r²SCAN predicts that the glaserite tripotassium sodium disulfate(10-10) surface (terminated by half a plane of KNa over 2 O, from the bulk band edges) has a conduction band minimum below the vacuum level of -1.03 eV.
HSE06 predicts that indium substituting for hafnium neighboring magnesium substituting for hafnium (In_Hf–Mg_Hf) in baddeleyite-type hafnium oxide (remark: the host may rearrange around In_Hf–Mg_Hf(+1)) has a total spin moment for q = +1 of 2 μB.
r2SCAN with HSE06 band edges gives calcium on the strontium site (Ca_Sr) in CaSrO2 in I4_1/amd, #141 (in the growth that favours it most) a midgap formation energy of 0.00 eV.
r2SCAN on a learned potential's paths gives vacancy-mediated yttrium self-diffusion in YScO3 (yttrium scandate) in Ibca, #73 (ion charge: 3, path: the easiest that leads in all three directions) a migration energy for three-dimensional diffusion on the ion's own sublattice alone of 4.40 eV.
HSE06 predicts that F on O's site next to Mg on Hf's site in HfZrO4 in Pc (an ordered alloy) (remark: shallow levels aren't counted) has a min. stable charge state of -1 e.
r²SCAN gives the (001) surface of La2Pd4P3 in I-4m2 (ending in 2 Pd over P) a workfunction of 4.21 eV.
r2SCAN+U+rVV10 predicts that MoCr2O8 in Cm, #8 has an energy per unit area required to peel a layer from the bulk of 22.6 meV/Å², an energy of exfoliation of 68 meV atom⁻¹, an electrostatic potential step across the monolayer of 0.56 eV and a vertical distance between the top and bottom atoms of a layer of 4.34 Å.
r²SCAN gives the ZrCu2F8(0 0 1) surface in I222, #23 (terminated by Cu over 2 F, from the bulk band edges) a conduction band minimum below the vacuum level of 5.76 eV.
r²SCAN gives the PtNi3(0 0 1) surface in P4/mmm, #123 (terminated by Pt over Ni and, on the other side, terminated by Ni over Ni and Ni) an average surface energy of the two slab faces of 2.22 J m-2 and an isotropic part of the mean tensile surface stress of 2.6 N/m.
r²SCAN predicts that a neutral vacancy on the germanium sublattice (v_Ge) in VHfGe in P4/nmm, #129 (Ge-rich) has a formation energy of 4.26 eV.
r²SCAN predicts that the (10-10) surface of SrGaSbO in P63mc (ending in half a plane of Ga2O2 over SrSb) has a Ga surface-atom displacement along the outward normal, referenced to the slab center of -0.63 Å and an O surface-atom displacement along the outward normal, referenced to the slab center of -0.61 Å.
r²SCAN gives a neutral vacancy on the gallium sublattice (V_Ga) in AlGaO3 in R32, #155 (Ga-rich) an unrelaxed defect formation energy of 10.83 eV and a ΔM_tot of 3 μB.
r2SCAN+rVV10 with HSE06 band edges gives a vacancy on the selenium sublattice (V_Se) in InSbSe in Pm, #6 (site 1b at 0.08 0.5 0.81, in the growth that favours it most) a defect formation energy at the valence band maximum (q = +2) of 1.85 eV, a defect formation energy at the valence band maximum (q = +1) of 1.57 eV, a defect formation energy at the valence band maximum (q = 0) of 1.38 eV and a defect formation energy at the valence band maximum (q = -1) of 2.52 eV.
r²SCAN predicts that a configurationally random alloy of Y0.25Gd0.75TaO4 in C2/c, #15 has an avg. NN spacing (Gd–O) of 2.40 Å and an avg. NN spacing (Y–O) of 2.37 Å.
r2SCAN+rVV10 predicts that RbTaOCl4 in C2 has a calculated lowest direct bandgap including spin-orbit interaction of 3.44 eV.
r²SCAN gives the Ni4Ca4Ge3(0 1 0) surface in Cmcm, #63 (terminated by 2 Ca over half a plane of Ca, Ge and 2 Ni) a surface energy per unit area of 0.88 J m-2.